Computed values

compound, space group, functional, shortest interatomic contact [Å]
Al1 B1 P2, Cm, PBEsol, 1.872